Crystal & Space group & Case & Theory & Remark & Computed largest eigenvalue gap in the neighborhood of the Fermi level [eV] \\
\hline
monoclinic SrMoO$_{4}$ & P2$_{1}$/c & molybdenum-site vanadium, 1 in 4 & HISS & doubtful & 3.706 \\